Q: What does r2SCAN meta-GGA give for P substituting for Co at the Σ3 (112)[1-10] symmetric tilt grain boundary in fluorite CoSi2 (substituting on the most compressed Co site, one solute atom per 1.04 nm²) (remark: not checked against measurements)?
A: The solute segregation energy, referenced to a substitutional site in bulk CoSi$_{2}$ (negative values favour segregation) is 0.64 eV.

Q: What does r2SCAN meta-GGA give for C substituting for Si at the coincidence interface of Si-terminated CoSi2(111) with N-terminated wurtzite AlN(000-1) (substituting for Si 2.7 Å from the interface plane, one solute atom per 1.10 nm², matched at 9:13 surface cells, rotated by 13.9°, AlN strained by 0.7% and 0.7%) (remark: not checked against measurements; an idealized interface, with no sites tried inside the AlN; may depend strongly on the coverage)?
A: The solute segregation energy, referenced to a substitutional site in bulk CoSi$_{2}$ (negative values favour segregation) is -0.88 eV.